Compound; Space group; System; Functional; Remark; Result
ZrTiSi4; F222; -; PBE; -; mean density of states in a window of roughly ±0.4 eV centred on EF 0.353 states/eV per atom
WVS4; P-6m2; neutral Li interstitial, 24-atom cell; rev-vdW-DF2; doubtful: the cells may differ in a second way, such as a distortion that only some of them made, so their differences needn't come from the stated change; mean density of states in a window of roughly ±0.4 eV centred on EF 0.339 states/eV per atom
Au3InGa2Sb2; Pmm2; -; PBE; -; "mean density of states in a window of roughly ±0.4 eV centred on EF 0.377 states/eV per atom; E_mix (ref. Au3In3Sb2 and Au3Ga3Sb2, both Pmm2) 0.210 meV atom⁻¹"
L12 YAl3; -; -; PBEsol; -; mean density of states in a window of roughly ±0.4 eV centred on EF 0.308 states/eV per atom
CoNiO3; R-3; neutral Ni antisite on the Co site (Ni_Co), 40-atom cell; LDA; -; "mean density of states in a window of roughly ±0.4 eV centred on EF 0.639 states/eV per atom; spin polarization P close to the Fermi level 18.96 %; net spin magnetic moment per cell 6.466 μB; largest single-site spin moment (m_max) 0.692 μB"
Pt3NiSi4; Cm; -; PBEsol; -; mean density of states in a window of roughly ±0.4 eV centred on EF 0.239 states/eV per atom
WMoRu6; P-6m2; Ag-for-Ru substitution (Ag_Ru) (site 1 of 2), 16.7% Ag; PBEsol; -; mean density of states in a window of roughly ±0.4 eV centred on EF 0.764 states/eV per atom
ZrTi3Nb2N6; P4/mmm; C substituting for N (next to 6 Ti), 8.33% C; r2SCAN; -; mean density of states in a window of roughly ±0.4 eV centred on EF 0.431 states/eV per atom
C14 Laves phase TiFe2; -; Mn-for-Ti substitution (Mn_Ti), 25% Mn; WC; doubtful; "mean density of states in a window of roughly ±0.4 eV centred on EF 1.025 states/eV per atom; spin polarization P close to the Fermi level 0.94 %; net spin magnetic moment per cell 15.06 μB; largest single-site spin moment (m_max) 3.263 μB"
monoclinic Ni3Se4; -; S-for-Se substitution (S_Se) (5-fold site), 6.25% S; vdW-DF-C09; -; mean density of states in a window of roughly ±0.4 eV centred on EF 0.649 states/eV per atom
CdMg4SeTe4; R-3m; neutral Li interstitial defect (Li_i), 30-atom cell; LDA; -; mean density of states in a window of roughly ±0.4 eV centred on EF 0.070 states/eV per atom
Pd; Fm-3m; substitutional Au (Au_Pd), 1 in 27; PBE; doubtful; mean density of states in a window of roughly ±0.4 eV centred on EF 1.518 states/eV per atom
Nb2CN; Pm; B substituting for C (site 1 of 4), 25% B; r2SCAN; -; mean density of states in a window of roughly ±0.4 eV centred on EF 0.326 states/eV per atom
ScV4N5; P4/mmm; -; PBEsol; -; mean density of states in a window of roughly ±0.4 eV centred on EF 0.610 states/eV per atom
fluorite-type PtSn2; Fm-3m; neutral Sn vacancy, 24-atom cell; PBEsol; doubtful; mean density of states in a window of roughly ±0.4 eV centred on EF 0.387 states/eV per atom
HfTa2NbN4; P-6m2; W-for-Hf substitution (W_Hf), 1 in 4; PBE; -; mean density of states in a window of roughly ±0.4 eV centred on EF 0.242 states/eV per atom
HfRh3; Pm-3m; -; r2SCAN+SOC; -; mean density of states in a window of roughly ±0.4 eV centred on EF 0.851 states/eV per atom
TiTaAl4; Amm2; W-for-Ta substitution (W_Ta), 1 in 6; PBE; -; mean density of states in a window of roughly ±0.4 eV centred on EF 0.461 states/eV per atom
LiLaSb2; P4/nmm; Y-for-La substitution (Y_La), 1 in 8; PBEsol; doubtful; mean density of states in a window of roughly ±0.4 eV centred on EF 0.252 states/eV per atom
Na6ZnSn2; C2/m; -; vdW-DF-C09; -; mean density of states in a window of roughly ±0.4 eV centred on EF 0.149 states/eV per atom
BaReO3; Pm-3m; -; LAK; -; mean density of states in a window of roughly ±0.4 eV centred on EF 0.593 states/eV per atom
YTiGe; P4/nmm; neutral H interstitial defect (H_i), 24-atom cell; PBEsol; -; mean density of states in a window of roughly ±0.4 eV centred on EF 0.983 states/eV per atom
Si5C3Ge2; Cm; B-for-C substitution (B_C) (site 2 of 3), 11.1% B; r2SCAN; doubtful; mean density of states in a window of roughly ±0.4 eV centred on EF 0.081 states/eV per atom
monoclinic MoTe2; -; Sb-for-Te substitution (Sb_Te) (site 3 of 4), 1 in 16; PBE+rVV10L; -; mean density of states in a window of roughly ±0.4 eV centred on EF 0.364 states/eV per atom
BaZrAl4SiGe3; Pm; -; vdW-DF-C09; doubtful: the k-mesh, or the interpolation on it, may be too coarse; mean density of states in a window of roughly ±0.4 eV centred on EF 0.372 states/eV per atom
Li5ScN2Te; P4/mmm; Hg substituting for Sc, 1 in 4; LDA; doubtful; mean density of states in a window of roughly ±0.4 eV centred on EF 0.156 states/eV per atom
Ti4Ni4Si3Ge; Pm; -; PBE; -; "mean density of states in a window of roughly ±0.4 eV centred on EF 0.568 states/eV per atom; E_mix (ref. TiNiGe and TiNiSi, both Pnma) 0.009 meV atom⁻¹"
HfZrN2; P4/mmm; C-for-N substitution (C_N) (next to 2 Hf and 4 Zr), under +1% of biaxial strain in the (001) plane, 1 in 16; PBEsol; -; mean density of states in a window of roughly ±0.4 eV centred on EF 0.303 states/eV per atom
HfTi3N4; Cmmm; O-for-N substitution (O_N) (next to 1 Hf and 5 Ti), 25% O; PBEsol; -; mean density of states in a window of roughly ±0.4 eV centred on EF 0.373 states/eV per atom
WTi3O8; Cmmm; Hf-for-Ti substitution (Hf_Ti) (site 1 of 2), 1 in 6; PBE; -; mean density of states in a window of roughly ±0.4 eV centred on EF 0.461 states/eV per atom
Si2CGe; R3m; neutral vacancy on the C sublattice (V_C) (site 1 of 2), 32-atom cell; r2SCAN; doubtful: the average over energy may be far from the value at the Fermi level itself, and can even change the other way; mean density of states in a window of roughly ±0.4 eV centred on EF 0.125 states/eV per atom
CuRh2N2Cl2; R3m; neutral Cu-on-Rh antisite (site 2 of 2), 28-atom cell; PBE; -; mean density of states in a window of roughly ±0.4 eV centred on EF 0.499 states/eV per atom